BaSr$_{2}$TiAl$_{2}$O$_{9}$ (space group P-3m1, No. 164)
functional: WC
remark: doubtful: it includes the strain energy of another functional's geometry
ΔE$_{f}$: -2.98 eV per atom

MgAl$_{2}$O$_{4}$ (magnesium aluminium oxide) (space group R3m, No. 160)
functional: r2SCAN meta-GGA
ΔE$_{f}$: -3.21 eV per atom
experiment: MgAl2O4 (spinel, Fd-3m): formation enthalpy -2299.9 kJ/mol